Simulation summary

r²SCAN on HSE06 geometries run on A-type lanthanum oxide, Ge–F complex (Ge_La–F_O), charge -1, spin 1/2, on the O site with 4 La at a mean 2.39 Å, about C1 symmetry, nucleus: O with 3 La at 2.25 to 2.34 Å, 2.65 Å from the atom with the most spin (remark: this charge is never the stable one; in a test radical the isotropic part was over 25% off the all-electron value) finished: a_iso(¹⁷O) = -11.3 MHz, ¹⁷O dipolar hyperfine coupling T (A∥ = a_iso + 2T) = -6.35 MHz
HSE06-D3(BJ)//r²SCAN+rVV10 run on amorphous SiO2 with 4.1 OH per nm², reaction (O)2AlCl* + H2O → (O)2Al(OH)* + HCl (co-reactant's ligand exchange; following O-H* + AlCl3 → O-AlCl2* + HCl and then O-H* + O-AlCl2* → (O)2AlCl* + HCl; the grafted Al is bonded to two O and one OH of the surface), 1.45 nm² cell (remark: one patch of a glass that a learned potential made) finished: calculated gap between the highest occupied and lowest unoccupied levels of the unreacted thin slab (surface states included) = 6.75 eV, highest occupied orbital energy E_HOMO of the unreacted slab (vacuum level at zero) = -8.94 eV, slab ε_LUMO referenced to the vacuum level (before reaction) = -2.19 eV, calculated final-state band gap Eg of the thin slab (with surface states, without any gas-phase product) = 7.20 eV, vacuum-aligned highest occupied eigenvalue of the slab in the final state without any gas-phase product = -9.23 eV, vacuum-referenced LUMO level of the slab after the step and desorption of any gaseous product = -2.03 eV
r²SCAN+rVV10 run on glassy As2Se3, one H2O molecule, diffusion bottleneck in a single cell, its center 2.18 Å from the closest atom of the guest-free glass, closest contact d(H–Se) = 2.22 Å (remark: not checked against measurements; a learned potential made the glass; a lower path may be missing) finished: permeation energy barrier ΔE_perm (top of the easiest pathway through the glass, with the free gas as zero) = 0.25 eV, diffusion barrier (highest point on the lowest-barrier path through the glass, relative to the lowest-energy site) = 0.85 eV, change in the permeation barrier due to zero-point motion = 0.08 eV
rev-vdW-DF2 with spin-orbit coupling run on bilayer of GaSe-type GaInS2 (S-In-Ga-S from the bottom) on GaSe in AbbA CbbC stacking, sites labeled bottom to top, uppercase for anions and lowercase for cations, strained to the same lattice parameter (remark: not checked against measurements) finished: VB maximum position w.r.t. the vacuum above the slab (at 0.18 of the Γ→K segment) = -5.618 eV, projected weight of the highest-energy valence band state on layer 1 from the bottom = 79 %, projected weight of the highest-energy valence band state on layer 2 from the bottom = 21 %, conduction band edge at Γ with respect to the vacuum level above the slab = -4.605 eV, CBM weight on layer 1 from the bottom = 13 %, CBM weight on layer 2 from the bottom = 87 %